First-principles data

PW6B95-D3(BJ)//ωB97X-D3(BJ) predicts that the gas-phase reaction Hf(MeCp)2(CH3)2 + HOSiH2OSiH2OH → Hf(OSiH2OSiH2OH)(MeCp)(CH3)2 + MeCpH (path: direct proton transfer from the second OH; second reactant: a molecular model of a pair of neighbouring silanols; surface modeled: silica; MeCpH: 1-methylcyclopentadiene) (remark: not checked against measurements; part of the path wasn't followed, so the barrier may be higher) has a transition-state enthalpy at 298 K (relative to the separated reactants, singlet path, step 2 of 2) of 38.6 kJ/mol.
r²SCAN-D4//ωB97X-D3(BJ) gives the gas-phase addition MoO2Br2 + NH3 → Mo(NH2O)(OH)Br2 (remark: not checked against measurements; part of the path wasn't followed, so the barrier may be higher) a transition-state enthalpy at 298 K (relative to the separated reactants, triplet path, step 2 of 2) of 309.3 kJ/mol.
r²SCAN-D4//ωB97X-D3(BJ) predicts that the gas-phase reaction C6H5NH2 + SiCl(OSiH3)3 → HCl + Si(OSiH3)3(NHC6H5) (second reactant: a molecular model of a chloride; surface modeled: silica) (remark: not checked against measurements) has a transition-state enthalpy at 298 K (relative to the separated reactants, singlet path, step 1 of 2) of 39.8 kJ/mol.
r²SCAN-D4//ωB97X-D3(BJ) predicts that the homogeneous gas reaction MoO2Cl2 + HCHO → Mo(HCOO)(OH)Cl2 (addition route) (remark: not checked against measurements) has a transition-state enthalpy at 298 K (relative to the separated reactants, triplet path, step 1 of 2) of 236.6 kJ/mol.
PW6B95-D3(BJ)//ωB97X-D3(BJ) gives the gas-phase ligand exchange MoO2F2 + AlH3 → MoH(O)2F + AlH2F (remark: not checked against measurements) a transition-state enthalpy at 298 K (relative to the separated reactants, singlet path, step 2 of 2) of -102.2 kJ/mol.
r²SCAN-D4//ωB97X-D3(BJ) (ωB97X-V for some structures) gives the gas-phase protolysis Ni(acac)2 + N2H4 → Ni(NH2NH)(acac) + Hacac (Hacac: acetylacetone (enol), acac: acetylacetonate) (remark: the same calculation in ωB97M-V missed its lab check on activation energies; a ground state's spin is unsure; spin-contaminated) a transition-state enthalpy at 298 K (relative to the separated reactants, singlet path, step 2 of 2) of 9.2 kJ/mol.
r²SCAN-D4//ωB97X-D3(BJ) predicts that the gas-phase ligand exchange MoHCp(CO)3 + AlH3 → MoH2(CO)3 + AlH2Cp (remark: not checked against measurements) has a transition-state enthalpy at 298 K (relative to the separated reactants, singlet path, step 1 of 2) of 58.6 kJ/mol.
ωB97M-V//ωB97X-D3(BJ) gives the gas-phase oxidative addition Cu(hfac) + Si2H6 → Cu(SiH3)2(hfac) (hfac: hexafluoroacetylacetonate) (remark: this method missed its lab check on activation energies) a transition-state enthalpy at 298 K (relative to the separated reactants, singlet path, step 2 of 2) of -80.2 kJ/mol.
PBE0-D3(BJ)//ωB97X-D3(BJ) predicts that the gas-phase ligand exchange Ni(CH2CHCH2)Cp + Al(CH3)3 → Ni(CH2CHCH2)(CH3) + Al(CH3)2Cp (remark: not checked against measurements) has a transition-state enthalpy at 298 K (relative to the separated reactants, singlet path, step 1 of 2) of 34.6 kJ/mol.
r²SCAN-D4//ωB97X-D3(BJ) gives the gas-phase addition Ta((CH3)3CN)(N(CH3)2)3 + BH3 → TaH(BH2NC(CH3)3)(N(CH3)2)3 (remark: not checked against measurements; part of the path wasn't followed, so the barrier may be higher) a transition-state enthalpy at 298 K (relative to the separated reactants, singlet path, step 2 of 2) of -108.7 kJ/mol.
PW6B95-D3(BJ)//ωB97X-D3(BJ) gives the gas-phase reaction HfCl4 + SiH3OSiOSiH3 → Hf(SiCl(OSiH3)2)Cl3 (second reactant: a molecular model of a twofold Si, which is a silylene; surface modeled: silica) (remark: not checked against measurements) a transition-state enthalpy at 298 K (relative to the separated reactants, singlet path, step 2 of 2) of -38.7 kJ/mol.
r²SCAN-D4//ωB97X-D3(BJ) gives the gas-phase silylation Pt(CH3)2(cod) + Si2H6 → Pt(SiH3)(CH3)(cod) + SiH3CH3 (cod: 1,5-cyclooctadiene) (remark: not checked against measurements) a transition-state enthalpy at 298 K (relative to the separated reactants, singlet path, step 2 of 2) of 27.1 kJ/mol.
PBE0-D3(BJ)//ωB97X-D3(BJ) gives the vapor-phase conversion of Mo(CO)5 into MoH(SiH3)(CO)5 via SiH4 oxidative addition (remark: the same calculation in ωB97M-V missed its lab check on activation energies; a far lower saddle may exist) a transition-state enthalpy at 298 K (relative to the separated reactants, singlet path, step 2 of 2) of 20.5 kJ/mol.
PW6B95-D3(BJ)//ωB97X-D3(BJ) gives the gas-phase ligand exchange Rh(CH2CHCHCH2)Cp + Al(CH3)3 → Rh(CH2CHCHCH2)(CH3) + Al(CH3)2Cp (remark: not checked against measurements) a transition-state enthalpy at 298 K (relative to the separated reactants, singlet path, step 1 of 2) of 51.3 kJ/mol.
CCSD(T)//ωB97X-D3(BJ) gives the homogeneous gas reaction MoOCl3 + BH3 → MoH(BH2O)Cl3 (addition route) (remark: not checked against measurements; part of the path wasn't followed, so the barrier may be higher; its basis overbinds saddles with such heavy atoms, so the barrier is probably too low) a transition-state enthalpy at 298 K (relative to the separated reactants, doublet path, step 2 of 2) of -8.3 kJ/mol.
PBE0-D3(BJ)//ωB97X-D3(BJ) gives the gas-phase Cl/N(CH3)2 exchange between TaCl5 and Al(N(CH3)2)3 yielding Ta(N(CH3)2)Cl4 and Al(N(CH3)2)2Cl (remark: not checked against measurements; a lower saddle may exist) a transition-state enthalpy at 298 K (relative to the separated reactants, singlet path, step 2 of 2) of -72.9 kJ/mol.
CCSD(T)//ωB97X-D3(BJ) predicts that the gas-phase silylation Rh(CH2CHCH2)(CO)2 + SiH4 → Rh(SiH3)(CO)2 + CH3CHCH2 (remark: not checked against measurements; its basis overbinds saddles with such heavy atoms, so the barrier is probably too low) has a transition-state enthalpy at 298 K (relative to the separated reactants, singlet path, step 1 of 2) of 21.2 kJ/mol.
PBE0-D3(BJ)//ωB97X-D3(BJ) gives the gas-phase ligand exchange MoO2Cl2 + Al(C2H5)3 → MoO2(C2H5)Cl + Al(C2H5)2Cl (remark: not checked against measurements; DFT didn't confirm the whole path; part of the path wasn't followed, so the barrier may be higher) a transition-state enthalpy at 298 K (relative to the separated reactants, singlet path) of -45.6 kJ/mol.
PBE0-D3(BJ)//ωB97X-D3(BJ) predicts that the gas-phase ligand exchange Ni(CH2CHCH2)Cp + Al(CH3)2Cl → NiCpCl + Al(CH2CHCH2)(CH3)2 (remark: not checked against measurements; spin-contaminated) has a transition-state enthalpy at 298 K (relative to the separated reactants, singlet path, step 1 of 2) of 4.5 kJ/mol.
PBE0-D3(BJ)//ωB97X-D3(BJ) gives the gas-phase reaction Ru(C2H5)Cp(CO)2 + B(OH)(OSiH3)2 → Ru(OB(OSiH3)2)Cp(CO)2 + C2H6 (second reactant: a molecular model of boron's hydroxyl; surface modeled: silica) (remark: not checked against measurements) a transition-state enthalpy at 298 K (relative to the separated reactants, singlet path, step 2 of 2) of 152.8 kJ/mol.
ωB97M-V//ωB97X-D3(BJ) gives the gas-phase protolysis Pt(CH3)3Cp + HCl → Pt(CH3)2CpCl + CH4 (remark: this method missed its lab check on activation energies) a transition-state enthalpy at 298 K (relative to the separated reactants, singlet path, step 2 of 2) of 117.7 kJ/mol.
r²SCAN-D4//ωB97X-D3(BJ) gives the gas-phase protolysis MoH2Cp2 + N2H4 → MoH(NH2NH)Cp2 + H2 (remark: the same calculation in ωB97M-V missed its lab check on activation energies; one step's saddle wasn't found in DFT) a transition-state enthalpy at 298 K (relative to the separated reactants, singlet path, step 1 of 2) of 242.4 kJ/mol.
ωB97M-V//ωB97X-D3(BJ) gives the gas-phase addition MoO2F2 + HCHO → Mo(HCOO)(OH)F2 (remark: not checked against measurements) a transition-state enthalpy at 298 K (relative to the separated reactants, triplet path, step 2 of 2) of 253.0 kJ/mol.
PW6B95-D3(BJ)//ωB97X-D3(BJ) predicts that the gas-phase ligand exchange WF6 + Al(CH3)2Cl → WClF5 + Al(CH3)2F (remark: not checked against measurements) has a transition-state enthalpy at 298 K (relative to the separated reactants, singlet path, step 1 of 2) of -2.7 kJ/mol.